First-principles data

In5 Ni1 (I4/mcm, tetragonal) / DFT-r2SCAN / lattice constant a: 7.005 Å / unit cell dimension c: 10.84 Å
Sc2Cu3Al (P63/mmc) / DFT-HSE06 / average DOS within approximately ±0.4 eV of the Fermi level: 0.498 states/eV per atom
As2 Bi4 S3 (P-3m1, trigonal), As-site Se (Se_{As}), 1 out of 8 / SCAN (remark: doubtful: it includes the strain energy of another functional's geometry) / energy of substitution: -0.49 eV
Al1 C2 Cs1 O6 (R-3, rhombohedral), neutral interstitial Ar atom (Ar_{i}), 40-atom supercell, referenced to the pure elements / DFT-HSE06 / ΔE_f: 1.77 eV
Al1 Ni2 Sc1 (Fm-3m, cubic), (110) face, 8.5 Å thin film / optB86b-vdW (remark: doubtful: it includes the strain energy of another functional's geometry) / surface energy: 1.73 J m-2
L12 TiPt3 (Pm-3m), Mg substituting for Ti, 1 in 8 / r²SCAN+SOC (remark: doubtful) / energy of substitution: 0.15 eV
Zn6S5Te (C2) / DFT-PBEsol / formation energy per atom: -0.73 eV/atom
Ag1 Mg1 Sn2 Sr1 (I-4m2, tetragonal) / PET-OMAD-S (machine-learned potential) / modulus of rigidity (Hill average): 24.35 GPa / polycrystalline Young's modulus (Hill): 62.26 GPa / C11: 77.30 GPa / C12: 23.26 GPa / C13: 32.97 GPa / C33: 93.51 GPa
Sn3Ge7Si6 (Cm), Ga substituting for Ge (site 2 of 7), 1 in 14 / DFT-r2SCAN / lattice constant a: 26.87 Å / length of lattice vector b: 4.033 Å / unit cell dimension c: 7.051 Å / average nearest-neighbor distance at the 4-coordinate dopant site: 2.535 Å / per-atom volume change ΔV/V_0: -0.209 %
ordered PtS0.75Se1.25 (Pm, monoclinic), two-dimensional crystal, 2 layers thick / HSE06+D3 / theoretical min. direct gap: 1.535 eV
Cs5CuSb2 (R-3m), neutral Sb vacancy, 32-atom cell, from the pure elements / DFT-HSE06 (remark: doubtful) / ΔE_f: 3.65 eV
La2 O1 Y2 (P4/mmm, tetragonal) / DFT-r2SCAN / average DOS within approximately ±0.4 eV of the Fermi level: 0.938 states/eV per atom